Relaxed structures from a DFT study of SiH2(NHtBu)2 adsorbed on hydroxylated rutile SnO2(110), with 4.7 terminal OH and 4.7 bridging OH per nm²

They can include metastable forms and reference structures, such as a clean host or a free molecule. Learned potentials proposed many of the starting structures, and made any amorphous part.

A slab (C8H54N2O144SiSn64), relaxed in r2SCAN+rVV10 with the first 120 atoms held:
273
Lattice="14.4465 0 0 -6.2327 11.8843 0 0 0 39" pbc="T T F"
H 0.838 0.036 5
H 3.671 1.522 5
H 6.503 3.007 5
H 9.336 4.493 5
H -2.278 5.978 5
H 0.554 7.464 5
H 3.387 8.949 5
H 6.22 10.435 5
O 3.061 0.913 5.441
O 5.893 2.398 5.441
O 8.726 3.884 5.441
O 11.559 5.369 5.441
O -0.056 6.855 5.441
O 2.777 8.341 5.441
O 5.61 9.826 5.441
O 8.442 11.312 5.441
H 6.735 0.909 5.69
H 9.567 2.395 5.69
H 12.4 3.88 5.69
H 0.786 5.366 5.69
H 3.618 6.851 5.69
H 6.451 8.337 5.69
H 9.283 9.822 5.69
H -2.331 11.308 5.69
O 7.166 0.102 6.104
O 9.998 1.588 6.104
O 12.831 3.073 6.104
O 1.217 4.559 6.104
O 4.049 6.045 6.104
O 6.882 7.53 6.104
O 9.714 9.016 6.104
O -1.9 10.501 6.104
O 12.438 0.378 7.237
O 0.824 1.863 7.237
O 3.657 3.349 7.237
O 6.489 4.834 7.237
O 9.322 6.32 7.237
O -2.292 7.805 7.237
O 0.54 9.291 7.237
O 3.373 10.776 7.237
Sn 2.862 1.425 7.388
Sn 5.695 2.911 7.388
Sn 8.527 4.396 7.388
Sn 11.36 5.882 7.388
Sn -0.254 7.367 7.388
Sn 2.579 8.853 7.388
Sn 5.411 10.338 7.388
Sn -6.203 11.824 7.388
Sn 8.659 0.7 7.462
Sn 11.492 2.186 7.462
Sn -0.122 3.671 7.462
Sn 2.71 5.157 7.462
Sn 5.543 6.643 7.462
Sn 8.376 8.128 7.462
Sn -3.239 9.614 7.462
Sn -0.406 11.099 7.462
O 4.888 1.021 7.633
O 7.72 2.507 7.633
O 10.553 3.992 7.633
O -1.061 5.478 7.633
O 1.771 6.963 7.633
O 4.604 8.449 7.633
O 7.436 9.934 7.633
O -4.178 11.42 7.633
O 10.134 1.334 8.742
O 12.967 2.819 8.742
O 1.353 4.305 8.742
O 4.185 5.79 8.742
O 7.018 7.276 8.742
O -4.596 8.761 8.742
O -1.764 10.247 8.742
O 1.069 11.732 8.742
O -0.041 0.077 9.446
O 2.792 1.563 9.446
O 5.624 3.049 9.446
O 8.457 4.534 9.446
O -3.157 6.02 9.446
O -0.325 7.505 9.446
O 2.508 8.991 9.446
O 5.34 10.476 9.446
O 5.207 0.401 10.71
Sn 1.419 0.737 10.744
O 8.039 1.887 10.71
Sn 4.252 2.223 10.744
O 10.872 3.372 10.71
Sn 7.084 3.708 10.744
O -0.742 4.858 10.71
Sn 9.917 5.194 10.744
O 2.09 6.343 10.71
Sn -1.697 6.679 10.744
O 4.923 7.829 10.71
Sn 1.135 8.165 10.744
O 7.755 9.314 10.71
Sn 3.968 9.65 10.744
O -3.859 10.8 10.71
Sn 6.8 11.136 10.744
Sn 10.062 1.473 10.799
Sn -1.552 2.958 10.799
Sn 1.28 4.444 10.799
Sn 4.113 5.929 10.799
Sn 6.946 7.415 10.799
Sn -4.668 8.9 10.799
Sn -1.836 10.386 10.799
Sn 0.997 11.871 10.799
O 12.08 1.068 10.854
O 0.466 2.554 10.854
O 3.299 4.039 10.854
O 6.131 5.525 10.854
O 8.964 7.01 10.854
O -2.65 8.496 10.854
O 0.182 9.981 10.854
O 3.015 11.467 10.854
O 2.861 1.431 12.051
O 5.694 2.916 12.051
O 8.526 4.402 12.051
O -3.088 5.887 12.051
O -0.255 7.373 12.051
O 2.577 8.858 12.051
O 5.41 10.344 12.051
O -6.204 11.829 12.051
O 7.191 0.065 12.847
O 10.023 1.549 12.849
O 12.85 3.032 12.846
O 1.242 4.521 12.844
O 4.071 6.006 12.845
O 6.906 7.493 12.845
O 9.735 8.977 12.844
O -1.875 10.465 12.843
O 12.415 0.425 14.046
O 0.804 1.911 14.037
O 3.638 3.397 14.047
O 6.468 4.882 14.039
O 9.3 6.368 14.044
O -2.314 7.854 14.036
O 0.52 9.34 14.044
O 3.351 10.824 14.04
Sn -0.012 0.022 14.095
Sn 2.821 1.507 14.096
Sn 5.656 2.992 14.099
Sn -0.15 3.727 14.146
Sn 8.486 4.478 14.098
Sn -3.128 5.964 14.096
Sn 5.515 6.699 14.15
Sn -0.296 7.449 14.096
Sn 2.538 8.935 14.097
Sn -3.267 9.67 14.145
Sn 5.369 10.42 14.097
Sn 8.635 0.757 14.156
O 4.845 1.094 14.188
Sn 11.46 2.242 14.163
O 7.677 2.578 14.19
O 10.508 4.065 14.184
Sn 2.683 5.213 14.154
O -1.105 5.549 14.183
O 1.728 7.036 14.189
Sn 8.347 8.185 14.154
O 4.56 8.52 14.186
O 7.392 10.007 14.189
Sn -0.431 11.157 14.153
O -4.221 11.492 14.185
O -1.513 2.895 15.446
O 1.311 4.382 15.447
O 6.974 7.356 15.449
O -4.637 8.847 15.449
O -1.808 10.326 15.442
O 10.085 1.412 15.465
O 4.145 5.872 15.451
O 1.03 11.818 15.456
O -3.2 6.11 16.149
O -0.077 0.157 16.151
O 2.744 1.645 16.152
O 5.594 3.127 16.158
O 8.409 4.611 16.154
O -0.369 7.584 16.151
O 2.468 9.077 16.155
O 5.293 10.556 16.154
O 5.157 0.469 17.242
O 10.832 3.445 17.21
O 7.996 1.948 17.321
O -0.781 4.929 17.253
O 2.048 6.409 17.259
O 4.88 7.897 17.268
O 7.713 9.381 17.258
O -3.899 10.869 17.272
Sn 1.391 0.792 17.434
Sn 4.225 2.276 17.424
Sn 7.062 3.762 17.449
Sn 9.893 5.246 17.427
Sn -1.725 6.733 17.433
Sn 1.108 8.214 17.427
Sn 3.939 9.707 17.441
Sn 6.776 11.189 17.424
Sn 7.187 0.058 17.514
Sn 10.026 1.558 17.538
Sn 12.85 3.042 17.5
Sn 1.239 4.52 17.503
Sn 4.072 6.008 17.509
Sn 6.906 7.491 17.505
Sn -4.709 8.977 17.508
Sn -1.877 10.462 17.494
O 0.157 10.018 17.637
O 12.066 1.111 17.654
O 0.442 2.599 17.667
O 3.278 4.083 17.654
O 6.111 5.569 17.667
O 8.943 7.056 17.654
O -2.671 8.544 17.663
O 2.994 11.518 17.697
O 2.886 1.393 18.792
O 5.707 2.874 18.797
O 8.565 4.36 18.791
O -3.061 5.843 18.785
O -0.23 7.331 18.79
O 2.595 8.811 18.787
O 5.447 10.295 18.783
O -6.174 11.78 18.788
H 3.317 0.589 19.203
H 6.12 2.064 19.215
H 9.03 3.552 19.195
H -2.622 5.026 19.186
H 0.2 6.524 19.203
H 3.026 8.01 19.209
H 5.877 9.483 19.191
H -5.744 10.966 19.196
O 9.941 2.206 19.446
O -1.827 3.564 19.44
O 6.852 0.471 19.469
O 1.044 5.032 19.454
O 3.872 6.515 19.458
O 6.708 8.005 19.455
O -4.919 9.489 19.457
O -2.041 10.984 19.45
H 11.925 2.996 19.814
H -0.116 11.791 19.764
H 0.434 4.425 19.896
H 3.256 5.909 19.894
H 6.094 7.4 19.895
H 8.901 8.889 19.889
H -2.614 10.361 19.918
H 9.621 1.612 20.176
H 11.842 0.372 20.53
H 3.621 10.518 20.823
H 8.125 0.577 20.985
H 13.38 1.097 20.988
H 7.671 3.101 20.987
H 6.472 9.997 21.345
C 12.385 0.841 21.355
H 11.866 1.759 21.635
N 8.871 0.8 21.65
H 6.443 2.036 21.691
H 8.013 10.747 21.799
C 7.309 2.662 21.918
H 9.967 3.247 22.042
C 7.002 10.514 22.147
Si 3.449 11.218 22.122
C 8.406 1.851 22.602
H 6.979 3.476 22.567
C 6.251 11.788 22.552
C 9.578 2.77 22.945
H 7.083 9.829 22.995
H 2.639 10.361 23.033
N 4.893 11.456 23.016
H -0.197 0.845 23.391
H 10.382 2.202 23.414
H 9.256 3.553 23.635
H 7.03 0.547 23.664
C 13.229 0.598 23.691
C 7.846 1.237 23.888
H 4.916 10.95 23.891
H 12.718 1.518 23.978
H 8.618 0.687 24.43
H 7.466 2.018 24.549
H 7.051 11.832 24.569

A slab (C8H54N2O144SiSn64), relaxed in r2SCAN+rVV10 with the first 120 atoms held:
273
Lattice="14.4465 0 0 -6.2327 11.8843 0 0 0 39" pbc="T T F"
H 0.838 0.036 5
H 3.671 1.522 5
H 6.503 3.007 5
H 9.336 4.493 5
H -2.278 5.978 5
H 0.554 7.464 5
H 3.387 8.949 5
H 6.22 10.435 5
O 3.061 0.913 5.441
O 5.893 2.398 5.441
O 8.726 3.884 5.441
O 11.559 5.369 5.441
O -0.056 6.855 5.441
O 2.777 8.341 5.441
O 5.61 9.826 5.441
O 8.442 11.312 5.441
H 6.735 0.909 5.69
H 9.567 2.395 5.69
H 12.4 3.88 5.69
H 0.786 5.366 5.69
H 3.618 6.851 5.69
H 6.451 8.337 5.69
H 9.283 9.822 5.69
H -2.331 11.308 5.69
O 7.166 0.102 6.104
O 9.998 1.588 6.104
O 12.831 3.073 6.104
O 1.217 4.559 6.104
O 4.049 6.045 6.104
O 6.882 7.53 6.104
O 9.714 9.016 6.104
O -1.9 10.501 6.104
O 12.438 0.378 7.237
O 0.824 1.863 7.237
O 3.657 3.349 7.237
O 6.489 4.834 7.237
O 9.322 6.32 7.237
O -2.292 7.805 7.237
O 0.54 9.291 7.237
O 3.373 10.776 7.237
Sn 2.862 1.425 7.388
Sn 5.695 2.911 7.388
Sn 8.527 4.396 7.388
Sn 11.36 5.882 7.388
Sn -0.254 7.367 7.388
Sn 2.579 8.853 7.388
Sn 5.411 10.338 7.388
Sn -6.203 11.824 7.388
Sn 8.659 0.7 7.462
Sn 11.492 2.186 7.462
Sn -0.122 3.671 7.462
Sn 2.71 5.157 7.462
Sn 5.543 6.643 7.462
Sn 8.376 8.128 7.462
Sn -3.239 9.614 7.462
Sn -0.406 11.099 7.462
O 4.888 1.021 7.633
O 7.72 2.507 7.633
O 10.553 3.992 7.633
O -1.061 5.478 7.633
O 1.771 6.963 7.633
O 4.604 8.449 7.633
O 7.436 9.934 7.633
O -4.178 11.42 7.633
O 10.134 1.334 8.742
O 12.967 2.819 8.742
O 1.353 4.305 8.742
O 4.185 5.79 8.742
O 7.018 7.276 8.742
O -4.596 8.761 8.742
O -1.764 10.247 8.742
O 1.069 11.732 8.742
O -0.041 0.077 9.446
O 2.792 1.563 9.446
O 5.624 3.049 9.446
O 8.457 4.534 9.446
O -3.157 6.02 9.446
O -0.325 7.505 9.446
O 2.508 8.991 9.446
O 5.34 10.476 9.446
O 5.207 0.401 10.71
Sn 1.419 0.737 10.744
O 8.039 1.887 10.71
Sn 4.252 2.223 10.744
O 10.872 3.372 10.71
Sn 7.084 3.708 10.744
O -0.742 4.858 10.71
Sn 9.917 5.194 10.744
O 2.09 6.343 10.71
Sn -1.697 6.679 10.744
O 4.923 7.829 10.71
Sn 1.135 8.165 10.744
O 7.755 9.314 10.71
Sn 3.968 9.65 10.744
O -3.859 10.8 10.71
Sn 6.8 11.136 10.744
Sn 10.062 1.473 10.799
Sn -1.552 2.958 10.799
Sn 1.28 4.444 10.799
Sn 4.113 5.929 10.799
Sn 6.946 7.415 10.799
Sn -4.668 8.9 10.799
Sn -1.836 10.386 10.799
Sn 0.997 11.871 10.799
O 12.08 1.068 10.854
O 0.466 2.554 10.854
O 3.299 4.039 10.854
O 6.131 5.525 10.854
O 8.964 7.01 10.854
O -2.65 8.496 10.854
O 0.182 9.981 10.854
O 3.015 11.467 10.854
O 2.861 1.431 12.051
O 5.694 2.916 12.051
O 8.526 4.402 12.051
O -3.088 5.887 12.051
O -0.255 7.373 12.051
O 2.577 8.858 12.051
O 5.41 10.344 12.051
O -6.204 11.829 12.051
O 7.192 0.065 12.848
O 12.849 3.032 12.847
O 1.242 4.521 12.844
O 4.071 6.007 12.845
O 6.905 7.494 12.845
O 9.736 8.978 12.843
O -1.874 10.466 12.843
O 10.023 1.549 12.85
O 12.415 0.425 14.048
O 0.804 1.911 14.036
O 3.638 3.397 14.046
O 6.467 4.883 14.037
O 9.3 6.369 14.042
O -2.313 7.854 14.036
O 0.52 9.341 14.043
O 3.352 10.823 14.042
Sn -0.012 0.023 14.094
Sn 2.821 1.507 14.094
Sn 5.656 2.993 14.098
Sn -0.151 3.727 14.147
Sn 8.485 4.478 14.098
Sn -3.128 5.964 14.095
Sn 5.514 6.698 14.149
Sn -0.296 7.45 14.097
Sn 2.537 8.935 14.097
Sn -3.266 9.67 14.145
Sn 5.369 10.42 14.097
Sn 8.636 0.758 14.159
O 4.845 1.094 14.187
Sn 11.459 2.241 14.167
O 7.678 2.578 14.191
O 10.508 4.065 14.186
Sn 2.683 5.213 14.153
O -1.105 5.55 14.184
O 1.728 7.036 14.189
Sn 8.348 8.185 14.152
O 4.56 8.52 14.187
O 7.391 10.007 14.19
Sn -0.431 11.158 14.153
O -4.221 11.492 14.184
O -1.513 2.894 15.448
O 1.31 4.384 15.447
O 4.145 5.872 15.45
O 6.975 7.355 15.447
O -4.637 8.846 15.447
O -1.806 10.325 15.441
O 10.085 1.409 15.471
O 1.031 11.818 15.458
O -0.078 0.158 16.149
O 2.744 1.648 16.149
O -3.199 6.11 16.148
O 5.595 3.128 16.156
O 8.409 4.611 16.152
O -0.368 7.586 16.152
O 2.464 9.079 16.154
O 5.292 10.557 16.156
O 5.155 0.47 17.234
O 10.832 3.442 17.213
O 7.999 1.948 17.327
O -0.782 4.93 17.252
O 2.047 6.412 17.26
O 4.88 7.898 17.261
O 7.713 9.381 17.259
O -3.901 10.871 17.266
Sn 1.391 0.795 17.432
Sn 4.223 2.279 17.421
Sn 7.061 3.763 17.448
Sn 9.894 5.245 17.424
Sn -1.725 6.733 17.433
Sn 1.107 8.216 17.431
Sn 3.937 9.704 17.436
Sn 6.777 11.188 17.422
Sn 7.184 0.06 17.516
Sn 10.027 1.557 17.549
Sn -1.596 3.042 17.503
Sn 1.239 4.522 17.504
Sn 4.072 6.009 17.508
Sn 6.907 7.489 17.502
Sn -4.707 8.977 17.505
Sn -1.878 10.465 17.493
O 0.158 10.022 17.645
O 12.068 1.108 17.664
O 0.442 2.6 17.665
O 3.277 4.086 17.652
O 6.11 5.569 17.666
O 8.943 7.056 17.654
O -2.669 8.545 17.659
O 2.992 11.516 17.71
O 2.885 1.395 18.788
O 5.705 2.871 18.793
O 8.564 4.366 18.784
O -3.061 5.844 18.784
O -0.231 7.332 18.791
O 2.6 8.813 18.787
O 5.451 10.28 18.791
O -6.174 11.781 18.785
H 3.316 0.591 19.202
H 6.113 2.045 19.195
H 9.023 3.563 19.2
H -2.622 5.027 19.187
H 0.199 6.526 19.206
H 3.03 8.011 19.212
H 5.889 9.451 19.178
H -5.736 10.975 19.196
O -1.827 3.566 19.441
O 6.699 8.019 19.448
O -2.045 10.989 19.448
O 6.824 0.506 19.464
O 9.956 2.204 19.458
O 1.043 5.034 19.453
O 3.877 6.52 19.456
O -4.902 9.494 19.453
H 11.929 2.997 19.821
H -0.129 11.812 19.77
H 0.438 4.423 19.898
H 3.267 5.914 19.9
H 6.081 7.423 19.895
H 8.936 8.89 19.902
H -2.622 10.369 19.915
H 9.593 1.651 20.198
H 12.945 0.995 20.675
H 5.054 10.953 20.742
H 7.974 0.758 21.011
H 7.216 3.063 21.04
H 7.338 10.435 20.954
H 2.568 10.321 21.299
H 8.83 3.677 21.443
N 8.702 0.949 21.704
N 4.912 11.147 21.727
C 12.806 1.079 21.755
H 12.032 1.826 21.946
C 7.911 3.261 21.859
C 7.246 10.573 22.034
Si 3.264 11.333 22.132
H -0.701 1.437 22.185
C 6.163 11.609 22.343
H 8.219 10.891 22.415
H 7.457 4.015 22.506
H 6.989 9.608 22.475
H 6.148 1.298 22.566
C 8.205 1.983 22.645
H 10.203 2.575 23.231
C 6.917 1.496 23.318
H 3.098 11.075 23.583
C 9.261 2.286 23.701
H 7.098 0.574 23.874
C 5.996 11.723 23.854
H 6.527 2.245 24.012
H 11.499 0.604 24.119
H 13.181 0.115 24.31
H 9.438 1.425 24.348
H 8.93 3.112 24.333
H 5.67 10.773 24.28

A slab (C8H54N2O144SiSn64), relaxed in r2SCAN+rVV10 with the first 120 atoms held:
273
Lattice="14.4465 0 0 -6.2327 11.8843 0 0 0 39" pbc="T T F"
H 0.838 0.036 5
H 3.671 1.522 5
H 6.503 3.007 5
H 9.336 4.493 5
H -2.278 5.978 5
H 0.554 7.464 5
H 3.387 8.949 5
H 6.22 10.435 5
O 3.061 0.913 5.441
O 5.893 2.398 5.441
O 8.726 3.884 5.441
O 11.559 5.369 5.441
O -0.056 6.855 5.441
O 2.777 8.341 5.441
O 5.61 9.826 5.441
O 8.442 11.312 5.441
H 6.735 0.909 5.69
H 9.567 2.395 5.69
H 12.4 3.88 5.69
H 0.786 5.366 5.69
H 3.618 6.851 5.69
H 6.451 8.337 5.69
H 9.283 9.822 5.69
H -2.331 11.308 5.69
O 7.166 0.102 6.104
O 9.998 1.588 6.104
O 12.831 3.073 6.104
O 1.217 4.559 6.104
O 4.049 6.045 6.104
O 6.882 7.53 6.104
O 9.714 9.016 6.104
O -1.9 10.501 6.104
O 12.438 0.378 7.237
O 0.824 1.863 7.237
O 3.657 3.349 7.237
O 6.489 4.834 7.237
O 9.322 6.32 7.237
O -2.292 7.805 7.237
O 0.54 9.291 7.237
O 3.373 10.776 7.237
Sn 2.862 1.425 7.388
Sn 5.695 2.911 7.388
Sn 8.527 4.396 7.388
Sn 11.36 5.882 7.388
Sn -0.254 7.367 7.388
Sn 2.579 8.853 7.388
Sn 5.411 10.338 7.388
Sn -6.203 11.824 7.388
Sn 8.659 0.7 7.462
Sn 11.492 2.186 7.462
Sn -0.122 3.671 7.462
Sn 2.71 5.157 7.462
Sn 5.543 6.643 7.462
Sn 8.376 8.128 7.462
Sn -3.239 9.614 7.462
Sn -0.406 11.099 7.462
O 4.888 1.021 7.633
O 7.72 2.507 7.633
O 10.553 3.992 7.633
O -1.061 5.478 7.633
O 1.771 6.963 7.633
O 4.604 8.449 7.633
O 7.436 9.934 7.633
O -4.178 11.42 7.633
O 10.134 1.334 8.742
O 12.967 2.819 8.742
O 1.353 4.305 8.742
O 4.185 5.79 8.742
O 7.018 7.276 8.742
O -4.596 8.761 8.742
O -1.764 10.247 8.742
O 1.069 11.732 8.742
O -0.041 0.077 9.446
O 2.792 1.563 9.446
O 5.624 3.049 9.446
O 8.457 4.534 9.446
O -3.157 6.02 9.446
O -0.325 7.505 9.446
O 2.508 8.991 9.446
O 5.34 10.476 9.446
O 5.207 0.401 10.71
Sn 1.419 0.737 10.744
O 8.039 1.887 10.71
Sn 4.252 2.223 10.744
O 10.872 3.372 10.71
Sn 7.084 3.708 10.744
O -0.742 4.858 10.71
Sn 9.917 5.194 10.744
O 2.09 6.343 10.71
Sn -1.697 6.679 10.744
O 4.923 7.829 10.71
Sn 1.135 8.165 10.744
O 7.755 9.314 10.71
Sn 3.968 9.65 10.744
O -3.859 10.8 10.71
Sn 6.8 11.136 10.744
Sn 10.062 1.473 10.799
Sn -1.552 2.958 10.799
Sn 1.28 4.444 10.799
Sn 4.113 5.929 10.799
Sn 6.946 7.415 10.799
Sn -4.668 8.9 10.799
Sn -1.836 10.386 10.799
Sn 0.997 11.871 10.799
O 12.08 1.068 10.854
O 0.466 2.554 10.854
O 3.299 4.039 10.854
O 6.131 5.525 10.854
O 8.964 7.01 10.854
O -2.65 8.496 10.854
O 0.182 9.981 10.854
O 3.015 11.467 10.854
O 2.861 1.431 12.051
O 5.694 2.916 12.051
O 8.526 4.402 12.051
O -3.088 5.887 12.051
O -0.255 7.373 12.051
O 2.577 8.858 12.051
O 5.41 10.344 12.051
O -6.204 11.829 12.051
O 7.193 0.064 12.849
O 10.017 1.546 12.847
O -1.59 3.035 12.844
O 1.239 4.52 12.845
O 4.073 6.007 12.845
O 6.903 7.491 12.844
O -4.707 8.979 12.842
O -1.874 10.463 12.846
O 12.418 0.425 14.037
O 0.805 1.91 14.049
O 3.635 3.397 14.038
O 6.468 4.883 14.045
O 9.301 6.368 14.036
O -2.312 7.854 14.046
O 0.52 9.338 14.041
O 3.35 10.824 14.049
Sn -0.012 0.02 14.095
Sn 2.824 1.507 14.098
Sn 11.464 2.241 14.147
Sn 5.653 2.992 14.098
Sn 8.487 4.478 14.095
Sn -3.128 5.963 14.096
Sn -0.294 7.449 14.098
Sn 8.347 8.184 14.144
Sn 2.537 8.934 14.098
Sn 5.37 10.421 14.097
Sn 8.628 0.756 14.167
O 4.845 1.091 14.189
O 7.676 2.579 14.185
Sn -0.149 3.728 14.154
O 10.51 4.063 14.183
Sn 2.683 5.213 14.151
O -1.104 5.55 14.189
Sn 5.515 6.699 14.154
O 1.728 7.034 14.187
O 4.56 8.521 14.188
Sn -3.264 9.672 14.151
O 7.393 10.005 14.184
Sn -0.429 11.156 14.153
O -4.221 11.492 14.187
O 10.102 1.411 15.449
O 12.925 2.898 15.448
O 6.977 7.362 15.449
O 9.806 8.838 15.44
O 1.313 4.386 15.452
O 4.141 5.87 15.45
O -1.802 10.334 15.452
O 1.017 11.811 15.467
O 8.419 4.625 16.147
O 14.355 0.158 16.152
O 2.765 1.64 16.157
O 5.577 3.122 16.152
O 11.248 6.094 16.151
O -0.362 7.59 16.157
O 2.462 9.068 16.155
O 5.305 10.553 16.153
O 8 1.958 17.21
O -3.91 10.865 17.232
O 5.164 0.462 17.336
O 10.834 3.442 17.26
O -0.783 4.924 17.263
O 2.048 6.41 17.272
O 4.881 7.896 17.259
O 7.715 9.384 17.275
Sn 1.391 0.789 17.419
Sn 4.231 2.278 17.45
Sn 7.064 3.761 17.42
Sn 9.892 5.246 17.434
Sn -1.722 6.728 17.428
Sn 1.11 8.219 17.441
Sn 3.944 9.702 17.428
Sn 6.771 11.19 17.439
Sn 7.195 0.071 17.543
Sn 10.018 1.554 17.505
Sn -1.592 3.034 17.505
Sn 1.242 4.52 17.51
Sn 4.075 6.005 17.507
Sn 6.906 7.491 17.507
Sn 9.737 8.975 17.49
Sn -1.88 10.453 17.505
O 6.113 5.57 17.647
O -2.675 8.529 17.631
O 3.001 11.507 17.648
O 12.057 1.113 17.668
O 0.446 2.597 17.652
O 3.279 4.083 17.668
O 8.945 7.057 17.661
O 0.16 10.029 17.699
O 2.868 1.39 18.793
O 5.733 2.893 18.783
O 8.555 4.356 18.784
O -3.06 5.846 18.792
O -0.233 7.326 18.795
O 2.612 8.81 18.789
O 5.436 10.296 18.793
O -6.177 11.793 18.793
H 3.284 0.583 19.207
H 6.187 2.1 19.21
H 8.991 3.541 19.189
H -2.63 5.039 19.206
H 0.198 6.518 19.208
H 3.043 8.003 19.204
H 5.868 9.486 19.202
H -5.744 10.992 19.207
O 9.78 2.061 19.447
O -4.863 9.498 19.449
O 7.139 0.713 19.453
O -1.783 3.544 19.456
O 1.04 5.025 19.461
O 3.884 6.518 19.458
O 6.702 7.997 19.456
O -2.238 10.847 19.455
H -2.986 10.288 19.735
H 9.065 1.507 19.806
H 12.057 2.934 19.9
H 0.426 4.416 19.896
H 3.278 5.906 19.9
H 6.082 7.391 19.887
H 9.016 8.876 19.924
H 6.714 0.175 20.167
H 0.319 9.155 20.744
H 4.606 1.722 20.947
H 1.742 10.168 21.02
H -1.12 11.071 20.968
H 2.617 0.036 21.296
C 0.968 9.579 21.515
H 2.277 2.508 21.658
N -0.509 11.495 21.67
H 1.449 8.753 22.045
H -5.136 11.596 22.123
Si 5.105 1.13 22.216
C -4.063 11.728 22.274
H 0.748 2.191 22.491
H -1.558 9.119 22.464
C 0.155 10.448 22.475
C 1.828 2.291 22.63
H -3.645 10.8 22.667
H 6.209 1.939 22.784
H 1.804 11.754 22.999
C 2.429 1.01 23.226
C -0.889 9.587 23.192
H 2.012 3.142 23.29
N 3.882 1.159 23.426
C 1.083 11.099 23.494
H -0.411 8.794 23.77
H -1.489 10.201 23.866
H 1.631 10.332 24.042
H 4.09 1.732 24.233
H 0.522 11.692 24.221
H 0.708 0.6 24.483
C 1.789 0.717 24.581
H -4.029 11.686 25.007
H 1.976 1.536 25.28
